Task: estimate the GFN1-xTB (tight binding) result for spinel magnesium gallate.
Answer: volume per atom 11.0 Å³/atom

Task: estimate the PET-MAD-S 1.6 (machine-learned potential) result for B2 ruthenium monosilicide (at a pressure of 3 GPa).
Answer: volume per atom 12.2 Å³/atom